Calculated properties

Calculations on C15 TaV$_{2}$ (space group Fd$\bar{3}$m, #227) with optB88-vdW yield a DOS near E$_{F}$ (about ±0.2 eV) of 1.453 states/eV per atom.
With r2SCAN+SOC, we obtain for Al2 Au2 Mg1 Sr1 (space group P$\bar{3}$m1, #164) a DOS near E$_{F}$ (about ±0.2 eV) of 0.325 states/eV per atom.